DFT results

Formula, Space group, Case, Functional, "avg. 1NN radial relaxation around the defect (+ outward, − inward) [angstrom]", Largest displacement magnitude among host-lattice atoms [angstrom]
TiNbO4, Pmma, "neutral O vacancy (next to 3 Ti), 24-atom cell", r2SCAN, 0.022, 0.139
NbTa2Hf3C6, P-3m1, "neutral antisite Ta on the Hf sublattice (site 2 of 2), supercell of 36 atoms", r2SCAN, -0.030, 0.032
VIr7, Fm-3m, "neutral Ir vacancy (next to 10 Ir and 2 V), 32-atom cell", r2SCAN, -0.028, 0.074
URh2Si2, Fmmm, "neutral U vacancy, 30-atom cell", PBEsol, -0.004, 0.074
Ta8Zn, I4/mmm, "neutral Ta vacancy (next to 12 Ta and 2 Zn), 27-atom cell", r2SCAN, -0.032, 0.127
V2TiHf2Se10, P-3m1, "neutral antisite vanadium on the Hf sublattice, supercell of 45 atoms", rVV10, -0.094, 0.102
MgHg2Zn3Te6, P3m1, "neutral Te vacancy (site 5 of 6), 48-atom cell", r2SCAN, -0.402, 0.754
Pt7Sc, Fm-3m, "neutral Pt monovacancy (next to 12 Pt), supercell of 32 atoms", r2SCAN, -0.053, 0.053
Y2Ni4AlSi3, P-4m2, "neutral Al-on-Si antisite (4-fold site), 30-atom cell", r2SCAN, 0.070, 0.070
In6P2As3Sb, P-4m2, "neutral antisite In on the As sublattice (site 2 of 2), supercell of 24 atoms", r2SCAN, 0.135, 0.163
Pt6VZr, P4/mmm, "neutral Pt monovacancy (next to 8 Pt, 2 V and 2 Zr), supercell of 32 atoms", r2SCAN, -0.047, 0.084
TlSr2SbO6, R-3, "neutral Sr monovacancy, supercell of 30 atoms", r2SCAN, 0.078, 0.207
BiTa3K4O12, Im-3m, "neutral Ta monovacancy, supercell of 40 atoms", r2SCAN, 0.105, 0.121
Pd9ZnBi2, P4/mmm, "neutral Zn-on-Pd antisite (site 4 of 4), 24-atom cell", r2SCAN, -0.017, 0.216
ordered In0.25Ga0.75P0.75As0.25, R3m, "neutral antisite As on the In sublattice, supercell of 32 atoms", r2SCAN, 0.029, 0.169
Nb15Ti, Pm-3m, "neutral Nb monovacancy (site 3 of 4), supercell of 32 atoms", r2SCAN, -0.184, 0.249
In2ZnSc, Cmcm, "neutral Zn monovacancy, supercell of 32 atoms", r2SCAN, -0.021, 0.080
ordered Ta0.375Nb0.625P, Amm2, "neutral Ta monovacancy (site 1 of 2), supercell of 32 atoms", r2SCAN, -0.018, 0.072
Ca2MnPt4Ga3, P-4m2, "neutral Ca-on-Pt antisite (site 2 of 3), 30-atom cell", r2SCAN, 0.239, 0.241
Tl2CuAgCl6, I4/mmm, "neutral Cl monovacancy (site 2 of 2), supercell of 30 atoms", r2SCAN, -0.019, 0.549
Al2TaHf3C2, P3m1, "neutral Hf monovacancy (site 1 of 3), supercell of 32 atoms", r2SCAN, 0.090, 0.090
BiUTe, P4/nmm, "neutral antisite U on the Bi sublattice, supercell of 24 atoms", PBEsol, -0.091, 0.136
RuMg3, I4/mmm, "neutral Ru monovacancy, supercell of 32 atoms", r2SCAN, 0.066, 0.102
ordered HfTa0.5Nb1.5N3, P3m1, "neutral N monovacancy (site 3 of 6), supercell of 48 atoms", r2SCAN, 0.001, 0.048